Calculated properties

With transition-state theory on optB88-vdW//r2SCAN+rVV10, we obtain for the reaction Hf(OtBu)4 → C16H35HfO4* + H* (by C-H scission; Hf(OtBu)4 = tetrakis(tert-butoxo)hafnium) at a full inhibitor layer of butanethiol (bound by BuSH → C4H9S* + ½ H2; 6.1 per nm²), less one molecule per cell, on bare W(110) (1.48 nm² cell, gas at 10 Pa) (remark: not checked against measurements; assumes that the H is carried off; the reference layer relaxed to a lower form; with estimated vibrations) a log10 of the net rate per site in s⁻¹, ignoring competing reactions (150 °C) of -25.5, a log10 of the net rate per site in s⁻¹, ignoring competing reactions (250 °C) of -22.1 and a log10 of the net rate per site in s⁻¹, ignoring competing reactions (350 °C) of -19.7.

With transition-state theory on rev-vdW-DF2//r2SCAN+rVV10, we obtain for the reaction O-[C3H9Si]* + Y(MeCp)3 → O-Y(MeCp)2* + [C3H9Si]MeCp (Y(MeCp)3 = tris(methylcyclopentadienyl)yttrium) at a full inhibitor layer of (dimethylamino)trimethylsilane (bound by SiMe3(NMe2) + H* → SiC3H9* + C2H7N; 2.5 per nm²), less one molecule per cell, on amorphous HfO2 surface with an OH density of 6.7 nm⁻² (1.19 nm² cell, gas at 10 Pa) (remark: not checked against measurements; a higher saddle may lie on the way; a spectator ligand has slipped on or left its metal; one patch of a glass that a learned potential made; with estimated vibrations) a log10 of the net rate per site in s⁻¹, ignoring competing reactions (150 °C) of -34.5, a log10 of the net rate per site in s⁻¹, ignoring competing reactions (250 °C) of -28.6 and a log10 of the net rate per site in s⁻¹, ignoring competing reactions (350 °C) of -24.6.

With transition-state theory on r2SCAN+rVV10, we obtain for the reaction [C6H5O]* + MoO2Cl2 → Cl* + [C6H5O]MoO2Cl at a full inhibitor layer of phenol (bound by phenol + OH* → C6H5O* + H2O; 4.1 per nm²) on amorphous SiO2 surface with an OH density of 4.1 nm⁻² (1.45 nm² cell, gas at 10 Pa) (remark: not checked against measurements; one patch of a glass that a learned potential made; the slab has a lower form; with estimated vibrations) a log10 of the net rate per site in s⁻¹, ignoring competing reactions (250 °C) of -16.6, a log10 of the net rate per site in s⁻¹, ignoring competing reactions (400 °C) of -13.0 and a log10 of the net rate per site in s⁻¹, ignoring competing reactions (550 °C) of -10.6.

With transition-state theory on optB88-vdW//r2SCAN+rVV10, we obtain for the reaction [C4H9S]* + Si2Cl6 → Cl* + [C4H9S]Si(SiCl3)Cl2 at a full inhibitor layer of butanethiol (bound by BuSH → C4H9S* + ½ H2; 5.6 per nm²), less one molecule per cell, on clean TiN (100) facet (1.78 nm² cell, gas at 10 Pa) (remark: not checked against measurements; other bonds change too; the reference layer relaxed to a lower form; with estimated vibrations) a log10 of the net rate per site in s⁻¹, ignoring competing reactions (250 °C) of -16.0, a log10 of the net rate per site in s⁻¹, ignoring competing reactions (400 °C) of -12.8 and a log10 of the net rate per site in s⁻¹, ignoring competing reactions (550 °C) of -10.6.

With transition-state theory on r2SCAN+rVV10, we obtain for the reaction Ru(dmpd)2 → C14H21Ru* + H* (by C-H scission; Ru(dmpd)2 = bis(2,4-dimethylpentadienyl)ruthenium) at a full inhibitor layer of aniline (bound by aniline → C6H6N* + ½ H2; 5.4 per nm²) on Cu(111) (clean surface) (1.48 nm² cell, gas at 10 Pa) (remark: not checked against measurements; a surface atom is drawn up, over an unknown barrier; from a constrained structure, not a true saddle; the final products' energy is unknown; with estimated vibrations) a log10 of the net rate per site in s⁻¹, ignoring competing reactions (150 °C) of -39.1, a log10 of the net rate per site in s⁻¹, ignoring competing reactions (250 °C) of -31.8 and a log10 of the net rate per site in s⁻¹, ignoring competing reactions (350 °C) of -26.8.

With transition-state theory on rev-vdW-DF2//r2SCAN+rVV10, we obtain for the reaction [C4H10O3Si]H* + RuO4 → [C4H10O3Si]ORuO2(OH)* at a full inhibitor layer of butyltrihydroxysilane (bound by Si(nBu)(OH)3 → SiC4H11O3* + ½ H2; 5.1 per nm²) on bare Ru(0001) (1.57 nm² cell, gas at 10 Pa) (remark: not checked against measurements; the adsorbed precursor is ionized, so this holds only at about one per cell; with estimated vibrations) a log10 of the net rate per site in s⁻¹, ignoring competing reactions (150 °C) of -8.3, a log10 of the net rate per site in s⁻¹, ignoring competing reactions (250 °C) of -6.8 and a log10 of the net rate per site in s⁻¹, ignoring competing reactions (350 °C) of -5.8.